Simulation summary

formula & space group & method & result \\
\hline
Ca$_2$Rh$_3$Sb & R-3m & r²SCAN & interband part of Im ε(ω) at a photon energy of 0.5 eV 96; interband part of Im ε(ω) at a photon energy of 0.75 eV 38; interband part of Im ε(ω) at a photon energy of 1 eV 36; interband part of Im ε(ω) at a photon energy of 1.25 eV 33; interband part of Im ε(ω) at a photon energy of 1.5 eV 26; interband part of Im ε(ω) at a photon energy of 2 eV 16 \\
B19′ ZrCu & - & r²SCAN & interband part of Im ε(ω) at a photon energy of 0.5 eV 77; interband part of Im ε(ω) at a photon energy of 0.75 eV 63; interband part of Im ε(ω) at a photon energy of 1 eV 46; interband part of Im ε(ω) at a photon energy of 1.25 eV 34; interband part of Im ε(ω) at a photon energy of 1.5 eV 31; interband part of Im ε(ω) at a photon energy of 2 eV 17 \\
Mg$_3$NiAu$_4$ & P4/mmm & r²SCAN & interband part of Im ε(ω) at a photon energy of 3 eV 5.5; interband part of Im ε(ω) at a photon energy of 5 eV 3.3 \\
La2Cu3 & Cmce & r²SCAN & interband part of Im ε(ω) at a photon energy of 3 eV 9.5; interband part of Im ε(ω) at a photon energy of 5 eV 6.7 \\
Ir$_2$Ga & C2/m & r²SCAN & interband part of Im ε(ω) at a photon energy of 3 eV 18; interband part of Im ε(ω) at a photon energy of 5 eV 9.8 \\
Ba$_2$Au$_3$Al$_4$Ge & P-4m2 & r²SCAN & interband part of Im ε(ω) at a photon energy of 0.5 eV 90; interband part of Im ε(ω) at a photon energy of 0.75 eV 54; interband part of Im ε(ω) at a photon energy of 1 eV 36; interband part of Im ε(ω) at a photon energy of 1.25 eV 26; interband part of Im ε(ω) at a photon energy of 1.5 eV 21; interband part of Im ε(ω) at a photon energy of 2 eV 17 \\
Ti$_4$Pd$_5$Zn & P4/mmm & r²SCAN & interband part of Im ε(ω) at a photon energy of 0.5 eV 69; interband part of Im ε(ω) at a photon energy of 0.75 eV 46; interband part of Im ε(ω) at a photon energy of 1 eV 38; interband part of Im ε(ω) at a photon energy of 1.25 eV 33; interband part of Im ε(ω) at a photon energy of 1.5 eV 25; interband part of Im ε(ω) at a photon energy of 2 eV 16 \\
La$_2$Ag$_2$Ga$_3$ & C2/m & r²SCAN & interband part of Im ε(ω) at a photon energy of 3 eV 11; interband part of Im ε(ω) at a photon energy of 5 eV 6.6 \\
Sr2Pt3SnGe4 & P-4m2 & r²SCAN & interband part of Im ε(ω) at a photon energy of 3 eV 10; interband part of Im ε(ω) at a photon energy of 5 eV 7.9 \\
La$_8$PdAu$_2$ & C2/m & r²SCAN & interband part of Im ε(ω) at a photon energy of 3 eV 8.5; interband part of Im ε(ω) at a photon energy of 5 eV 5.2 \\
C$_{18}$H$_{12}$AuS$_{12}$ & P-1 & r²SCAN+rVV10 & interband part of Im ε(ω) at a photon energy of 0.5 eV 2.3; interband part of Im ε(ω) at a photon energy of 0.75 eV 3.0; interband part of Im ε(ω) at a photon energy of 1 eV 4.4; interband part of Im ε(ω) at a photon energy of 1.25 eV 1.4; interband part of Im ε(ω) at a photon energy of 1.5 eV 0.84; interband part of Im ε(ω) at a photon energy of 2 eV 0.22 \\
Y$_4$Rh$_3$Zn & Pmmm & r²SCAN & interband part of Im ε(ω) at a photon energy of 0.5 eV 65; interband part of Im ε(ω) at a photon energy of 0.75 eV 44; interband part of Im ε(ω) at a photon energy of 1 eV 35; interband part of Im ε(ω) at a photon energy of 1.25 eV 26; interband part of Im ε(ω) at a photon energy of 1.5 eV 19; interband part of Im ε(ω) at a photon energy of 2 eV 10 \\
Mg$_5$TiPd$_6$ & Cmmm & r²SCAN & interband part of Im ε(ω) at a photon energy of 0.5 eV 89; interband part of Im ε(ω) at a photon energy of 0.75 eV 48; interband part of Im ε(ω) at a photon energy of 1 eV 31; interband part of Im ε(ω) at a photon energy of 1.25 eV 26; interband part of Im ε(ω) at a photon energy of 1.5 eV 25; interband part of Im ε(ω) at a photon energy of 2 eV 16 \\
Ba$_2$Mg$_2$Al$_{15}$ & R-3m & r²SCAN & interband part of Im ε(ω) at a photon energy of 3 eV 13; interband part of Im ε(ω) at a photon energy of 5 eV 3.0 \\
SrYNi2P2 & P-3m1 & r²SCAN & interband part of Im ε(ω) at a photon energy of 0.5 eV 24; interband part of Im ε(ω) at a photon energy of 0.75 eV 34; interband part of Im ε(ω) at a photon energy of 1 eV 22; interband part of Im ε(ω) at a photon energy of 1.25 eV 13; interband part of Im ε(ω) at a photon energy of 1.5 eV 8.9; interband part of Im ε(ω) at a photon energy of 2 eV 11 \\
TiPtGa$_2$ & P4/mmm & r²SCAN & interband part of Im ε(ω) at a photon energy of 0.5 eV 27; interband part of Im ε(ω) at a photon energy of 0.75 eV 40; interband part of Im ε(ω) at a photon energy of 1 eV 38; interband part of Im ε(ω) at a photon energy of 1.25 eV 27; interband part of Im ε(ω) at a photon energy of 1.5 eV 23; interband part of Im ε(ω) at a photon energy of 2 eV 18 \\